formula & space group & theory & r2SCAN band gap without spin-orbit coupling [eV] \\
\hline
Rb3In(IO3)6 & P-1 & DFT-r2SCAN & 3.38 \\
BiCuPdTe₃ & P2₁2₁2₁ & DFT-r2SCAN & 0.40 \\